Sb2OSe2 [C2/m, No. 12]; DFT-HSE06; electronic permittivity: 9.64; refractive index: 3.11; birefringence: 0.667; reflectance below the gap: 0.263; electronic polarisability: 21.2 Å³ per formula unit
SiC [P3m1, No. 156]; DFT-HSE06; electronic permittivity: 6.42; refractive index: 2.53; birefringence: 0.035; reflectance below the gap: 0.188; electronic polarisability: 3.18 Å³ per formula unit; vs observed: SiC (3C, F-43m): electronic permittivity 6.52 (300 K); SiC (hexagonal (synthetic moissanite), P63mc): size of the birefringence 0.043 (single crystal, at 589 nm); SiC (wurtzite, P63mc): refractive index 2.648 (at 589.5 nm)